Computed values

At the r²SCAN level, ordered BeSnAs1.5P0.5 (001) (C2) (terminated by a half layer of As over Sn, from the bulk band edges) shows an ionization potential (IP) of 4.8 eV.